Simulation summary

crystal & space group & system & method & result \\
\hline
Sn4S7Te & Pm & neutral Sn vacancy (site 4 of 4), 24-atom cell, from the pure elements & rVV10 & defect formation energy 2.74 eV \\
Sn$_{3}$Si$_{3}$C$_{4}$Ge$_{2}$ & Cm, monoclinic & neutral Ge-on-Sn antisite defect (next to 4 C), 36-atom cell, from the pure elements & PET-MAD-S 1.6 (machine-learned potential) & defect formation energy 0.81 eV \\
Ni$_{8}$Sb(0 0 1) surface & I4/mmm, tetragonal & 7.2 Å film & r2SCAN meta-GGA & vacuum work function 4.86 eV \\
MnNiN2 & I-42d & (110) surface, 9.0 Å film & HSE06 hybrid DFT & calculated band gap 0.00 eV \\